{"compound": "gas-phase reaction HfEt4 → HfHEt3 + C2H4", "method": "transition-state theory on r²SCAN-D4//PBE0-D3(BJ)", "remark": "not checked against measurements; the saddle lies below the separated products", "log10 of the HPL rate constant k∞ in s⁻¹ at 200 °C": -1.0, "log10 of the HPL rate constant k∞ in s⁻¹ at 300 °C": 1.3, "log10 of the HPL rate constant k∞ in s⁻¹ at 400 °C": 3.0}
{"compound": "gas-phase reaction Ti(nBu)(NMe2)3 → TiH(NMe2)3 + C4H8", "system": "C4H8: 1-butene", "method": "transition-state theory on PBE0-D3(BJ)//ωB97M-V", "remark": "not checked against measurements", "log10 of the HPL rate constant k∞ in s⁻¹ at 200 °C": -4.7, "log10 of the HPL rate constant k∞ in s⁻¹ at 300 °C": -1.7, "log10 of the HPL rate constant k∞ in s⁻¹ at 400 °C": 0.5}
{"compound": "gas-phase reaction SiH3(OiPr) → SiH2 + iPrOH", "method": "transition-state theory on ωB97M-V//PBE0-D3(BJ)", "remark": "not checked against measurements", "log10 of the HPL rate constant k∞ in s⁻¹ at 200 °C": -21.7, "log10 of the HPL rate constant k∞ in s⁻¹ at 300 °C": -15.5, "log10 of the HPL rate constant k∞ in s⁻¹ at 400 °C": -11.2}
{"compound": "the gas-phase reaction Ta(NEtMe)5 → Ta(NHMe)(NEtMe)4 + C2H4", "method": "transition-state theory on ωB97M(2)//PBE0-D3(BJ)", "remark": "not checked against measurements", "log10 of the HPL rate constant k∞ in s⁻¹ at 200 °C": -16.8, "log10 of the HPL rate constant k∞ in s⁻¹ at 300 °C": -11.5, "log10 of the HPL rate constant k∞ in s⁻¹ at 400 °C": -7.8}
{"compound": "gas-phase reaction Ti(NiPr2)(OMe)3 → Ti(NHiPr)(OMe)3 + propene", "method": "transition-state theory on r²SCAN-D4//PBE0-D3(BJ)", "remark": "not checked against measurements", "log10 of the HPL rate constant k∞ in s⁻¹ at 200 °C": -16.8, "log10 of the HPL rate constant k∞ in s⁻¹ at 300 °C": -11.6, "log10 of the HPL rate constant k∞ in s⁻¹ at 400 °C": -7.9}
{"compound": "gas-phase reaction Zn(OEt)2 → ZnH(OEt) + MeCHO", "method": "transition-state theory on ωB97M-V//PBE0-D3(BJ)", "remark": "not checked against measurements", "log10 of the HPL rate constant k∞ in s⁻¹ at 200 °C": -3.1, "log10 of the HPL rate constant k∞ in s⁻¹ at 300 °C": -0.2, "log10 of the HPL rate constant k∞ in s⁻¹ at 400 °C": 1.8}
{"compound": "gas-phase reaction Al(OtBu)3 → Al(OH)(OtBu)2 + Me2C=CH2", "method": "transition-state theory on ωB97M(2)//PBE0-D3(BJ)", "remark": "not checked against measurements", "log10 of the HPL rate constant k∞ in s⁻¹ at 200 °C": -13.8, "log10 of the HPL rate constant k∞ in s⁻¹ at 300 °C": -8.9, "log10 of the HPL rate constant k∞ in s⁻¹ at 400 °C": -5.4}
{"compound": "gas-phase reaction Lu(OiPr)3 → LuH(OiPr)2 + Me2CO", "method": "transition-state theory on r²SCAN-D4//PBE0-D3(BJ)", "remark": "not checked against measurements; the saddle lies below the separated products", "log10 of the HPL rate constant k∞ in s⁻¹ at 200 °C": -5.0, "log10 of the HPL rate constant k∞ in s⁻¹ at 300 °C": -0.8, "log10 of the HPL rate constant k∞ in s⁻¹ at 400 °C": 2.2}
{"compound": "gas-phase reaction GaMe2(NHEt) → GaHMe2 + HN=CHMe", "method": "transition-state theory on PBE0-D3(BJ)", "remark": "not checked against measurements; the saddle lies below the separated products", "log10 of the HPL rate constant k∞ in s⁻¹ at 200 °C": -3.5, "log10 of the HPL rate constant k∞ in s⁻¹ at 300 °C": -0.6, "log10 of the HPL rate constant k∞ in s⁻¹ at 400 °C": 1.4}
{"compound": "gas-phase reaction Ge(NiPr2)4 → GeH(NiPr2)3 + iPrN=CMe2", "method": "transition-state theory on r²SCAN-D4//PBE0-D3(BJ)", "remark": "not checked against measurements", "log10 of the HPL rate constant k∞ in s⁻¹ at 200 °C": -13.2, "log10 of the HPL rate constant k∞ in s⁻¹ at 300 °C": -8.6, "log10 of the HPL rate constant k∞ in s⁻¹ at 400 °C": -5.3}
{"compound": "gas-phase reaction Si(NHEt)(NMe2)3 → SiH(NMe2)3 + HN=CHMe", "method": "transition-state theory on PBE0-D3(BJ)", "remark": "not checked against measurements", "log10 of the HPL rate constant k∞ in s⁻¹ at 200 °C": -21.8, "log10 of the HPL rate constant k∞ in s⁻¹ at 300 °C": -15.7, "log10 of the HPL rate constant k∞ in s⁻¹ at 400 °C": -11.4}
{"compound": "gas-phase reaction Ge(NEt2)2 → GeH(NEt2) + EtN=CHMe", "method": "transition-state theory on ωB97M(2)//PBE0-D3(BJ)", "remark": "not checked against measurements", "log10 of the HPL rate constant k∞ in s⁻¹ at 200 °C": -2.1, "log10 of the HPL rate constant k∞ in s⁻¹ at 300 °C": 0.6, "log10 of the HPL rate constant k∞ in s⁻¹ at 400 °C": 2.6}
{"compound": "gas-phase reaction Mo(NtBu)2H(StBu) → Mo(NtBu)2 + tBuSH", "method": "transition-state theory on ωB97M(2)//PBE0-D3(BJ)", "remark": "not checked against measurements; the saddle lies below the separated products; a ground state's spin is unsure; the products need a change of spin", "log10 of the HPL rate constant k∞ in s⁻¹ at 200 °C": -13.6, "log10 of the HPL rate constant k∞ in s⁻¹ at 300 °C": -7.6, "log10 of the HPL rate constant k∞ in s⁻¹ at 400 °C": -3.5}
{"compound": "gas-phase reaction GaH2(OiPr) → GaH3 + Me2CO", "method": "transition-state theory on PBE0-D3(BJ)", "remark": "not checked against measurements; the saddle lies below the separated products", "log10 of the HPL rate constant k∞ in s⁻¹ at 200 °C": 1.0, "log10 of the HPL rate constant k∞ in s⁻¹ at 300 °C": 3.1, "log10 of the HPL rate constant k∞ in s⁻¹ at 400 °C": 4.6}
{"compound": "gas-phase reaction As(iPr)3 → AsH(iPr)2 + propene", "method": "transition-state theory on ωB97M(2)//PBE0-D3(BJ)", "remark": "not checked against measurements", "log10 of the HPL rate constant k∞ in s⁻¹ at 200 °C": -16.8, "log10 of the HPL rate constant k∞ in s⁻¹ at 300 °C": -11.5, "log10 of the HPL rate constant k∞ in s⁻¹ at 400 °C": -7.7}
{"compound": "gas-phase reaction Ta(tBu)Cl4 → TaHCl4 + Me2C=CH2", "method": "transition-state theory on ωB97M-V//PBE0-D3(BJ)", "remark": "not checked against measurements", "log10 of the HPL rate constant k∞ in s⁻¹ at 200 °C": 2.2, "log10 of the HPL rate constant k∞ in s⁻¹ at 300 °C": 4.0, "log10 of the HPL rate constant k∞ in s⁻¹ at 400 °C": 5.3}
{"compound": "gas-phase reaction SiH2Br2 → SiHBr + HBr", "method": "transition-state theory on PBE0-D3(BJ)//ωB97M-V", "remark": "not checked against measurements; the saddle lies below the separated products", "log10 of the HPL rate constant k∞ in s⁻¹ at 200 °C": -14.1, "log10 of the HPL rate constant k∞ in s⁻¹ at 300 °C": -9.1, "log10 of the HPL rate constant k∞ in s⁻¹ at 400 °C": -5.6}
{"compound": "gas-phase reaction TiCl3(NEt2) → TiHCl3 + EtN=CHMe", "method": "transition-state theory on CCSD(T)//PBE0-D3(BJ)", "remark": "not checked against measurements; the saddle lies below the separated products", "log10 of the HPL rate constant k∞ in s⁻¹ at 200 °C": -9.4, "log10 of the HPL rate constant k∞ in s⁻¹ at 300 °C": -5.5, "log10 of the HPL rate constant k∞ in s⁻¹ at 400 °C": -2.7}
{"compound": "gas-phase reaction SiH3(NHiPr) → SiH4 + HN=CMe2", "method": "transition-state theory on PBE0-D3(BJ)", "remark": "not checked against measurements", "log10 of the HPL rate constant k∞ in s⁻¹ at 200 °C": -19.4, "log10 of the HPL rate constant k∞ in s⁻¹ at 300 °C": -13.8, "log10 of the HPL rate constant k∞ in s⁻¹ at 400 °C": -9.8}
{"compound": "gas-phase reaction Mo(NEt2)4 → Mo(NHEt)(NEt2)3 + C2H4", "method": "transition-state theory on ωB97M-V//PBE0-D3(BJ)", "remark": "not checked against measurements", "log10 of the HPL rate constant k∞ in s⁻¹ at 200 °C": -17.1, "log10 of the HPL rate constant k∞ in s⁻¹ at 300 °C": -11.7, "log10 of the HPL rate constant k∞ in s⁻¹ at 400 °C": -7.8}
{"compound": "gas-phase reaction HfEt(OMe)3 → HfH(OMe)3 + C2H4", "method": "transition-state theory on ωB97M(2)//PBE0-D3(BJ)", "remark": "not checked against measurements", "log10 of the HPL rate constant k∞ in s⁻¹ at 200 °C": -4.1, "log10 of the HPL rate constant k∞ in s⁻¹ at 300 °C": -1.1, "log10 of the HPL rate constant k∞ in s⁻¹ at 400 °C": 1.0}
{"compound": "gas-phase reaction ZnH2 → Zn + H2", "method": "transition-state theory on r²SCAN-D4//PBE0-D3(BJ)", "remark": "not checked against measurements", "log10 of the HPL rate constant k∞ in s⁻¹ at 200 °C": -19.4, "log10 of the HPL rate constant k∞ in s⁻¹ at 300 °C": -13.5, "log10 of the HPL rate constant k∞ in s⁻¹ at 400 °C": -9.3}
{"compound": "gas-phase reaction SnH3Ph → SnH2 + C6H6", "method": "transition-state theory on ωB97M-V//PBE0-D3(BJ)", "remark": "not checked against measurements", "log10 of the HPL rate constant k∞ in s⁻¹ at 200 °C": -12.1, "log10 of the HPL rate constant k∞ in s⁻¹ at 300 °C": -7.7, "log10 of the HPL rate constant k∞ in s⁻¹ at 400 °C": -4.6}
{"compound": "gas-phase reaction Sb(OiPr)3 → Sb(OH)(OiPr)2 + propene", "method": "transition-state theory on ωB97M-V//PBE0-D3(BJ)", "remark": "not checked against measurements", "log10 of the HPL rate constant k∞ in s⁻¹ at 200 °C": -13.6, "log10 of the HPL rate constant k∞ in s⁻¹ at 300 °C": -8.9, "log10 of the HPL rate constant k∞ in s⁻¹ at 400 °C": -5.5}